First-principles data

SnSb<sub>2</sub>Te<sub>4</sub> in R-3m, Sn-site Tl (Tl<sub>Sn</sub>), 1 out of 4 by rVV10 -> substitution energy 0.20 eV
wurtzite-stannite Cu<sub>2</sub>HgSiSe<sub>4</sub>, Si-site Fe (Fe<sub>Si</sub>), 1 out of 4 by HSE (remark: doubtful: it includes the strain energy of another functional's geometry) -> substitution energy 1.05 eV